Computed values

With HSEsol, we obtain for In4AlPAs4 [Imm2] (+3% uniaxial strain along [100]) a calculated band gap of 0.88 eV. Calculations on WSTe [R3m, No. 160] ((0001) biaxial strain, ε = -1%) with HSE06+D3(BJ) yield a calculated band gap of 0.78 eV. With rVV10, we obtain for CNH6F [R3m, No. 160] (+1.5% (0001) biaxial strain, out-of-plane dimension fixed) a calculated band gap of 5.75 eV. Calculations on Na3InI6 [R-3, No. 148] with RS-DDH yield a calculated band gap of 3.21 eV. With HISS+SOC, we obtain for L12 Pt3Sn [Pm-3m] a calculated band gap of 0.00 eV. Calculations on MoNbCu3Al3 [P4mm, No. 99] with DFT-HSE06 yield a calculated band gap of 0.00 eV. Calculations on Ba2BO3Cl [P-3m1, No. 164] with HISS+SOC yield a calculated band gap of 5.58 eV. With HLE16, we obtain for RbBa2TaO5 [Immm, No. 71] a calculated band gap of 3.45 eV. With HSE12s, we obtain for HfVWSi6 [Fmm2, No. 42] a calculated band gap of 0.00 eV. Calculations on ordered SrCd2Al0.5In0.5Si [C2, No. 5] (at 1.5 GPa) with OFR2 yield a calculated band gap of 0.00 eV. With DFT-PBEsol, we obtain for ordered CsK1.5Na0.5H2F [C2, No. 5] a calculated band gap of 3.08 eV. Calculations on Ag9Li [P4/mmm] with DFT-PBEsol yield a calculated band gap of 0.00 eV.